DFT results

When Mg2 O4 Pb1 (Fd-3m) is calculated with hybrid DFT (HSE06), the calculated direct band gap is 2.256 eV, the harmonic mean of the directional hole effective masses is 0.664 mₑ, the Hill-averaged shear modulus GH is 59.68 GPa, the E_VRH is 157.3 GPa, the single-crystal elastic constant C11 is 183.8 GPa and the single-crystal elastic constant C12 is 123.9 GPa.